Simulation summary

crystal  space group  case  functional  result
Rh2Si  Pnma  Co2Si-type phase, lattice parameters b < a < c, shear deformation in the (101)[010] system with relaxation of the other stresses  RPBE  Cauchy shear stress τ under 1.4% shear deformation 1.46 GPa; Cauchy shear stress τ under 3.5% shear deformation 3.60 GPa; Cauchy shear stress τ under 7% shear deformation 6.77 GPa; Cauchy shear stress τ under 10.5% shear deformation 8.94 GPa; Cauchy shear stress τ under 12.2% shear deformation 9.38 GPa; Cauchy shear stress τ under 14% shear deformation 9.43 GPa
ruthenium metal (Ru)  P6_3/mmc  pure shear stress on the (0001) plane in the [2-1-10] direction  r2SCAN  Cauchy shear stress τ under 1.4% shear deformation 2.78 GPa; Cauchy shear stress τ under 3.5% shear deformation 6.85 GPa; Cauchy shear stress τ under 7% shear deformation 13.0 GPa
hafnium monocarbide (HfC)  Fm-3m  pure shear stress on the (111) plane in the [11-2] direction  PBEsol  Cauchy shear stress τ under 1.4% shear deformation 2.85 GPa; Cauchy shear stress τ under 3.5% shear deformation 7.20 GPa; Cauchy shear stress τ under 7% shear deformation 14.5 GPa; Cauchy shear stress τ under 10.5% shear deformation 21.6 GPa; Cauchy shear stress τ under 14% shear deformation 28.4 GPa; Cauchy shear stress τ under 17.5% shear deformation 34.7 GPa
silicon carbide (SiC)  F-43m  pure shear stress on the (001) plane in the [100] direction  r2SCAN  Cauchy shear stress τ under 21% shear deformation 49.1 GPa; Cauchy shear stress τ under 24.5% shear deformation 54.5 GPa; Cauchy shear stress τ under 28% shear deformation 58.9 GPa; Cauchy shear stress τ under 31.5% shear deformation 63.0 GPa; Cauchy shear stress τ under 35% shear deformation 66.4 GPa; Cauchy shear stress τ under 35.9% shear deformation 67.6 GPa